Computed values

Calculations on Co replacing Zr in monoclinic ZrO$_{2}$ (charge +2, spin 5/2, about C1 symmetry, nucleus: Zr with 7 O at 2.02 to 2.28 Å, 3.93 Å from the atom with the most spin) with HSE (remark: not checked against measurements; a lower, rearranged state exists; the ground state is unsure) yield an e²qQ/h (⁹¹Zr) of -44.2 MHz and a η of 0.27.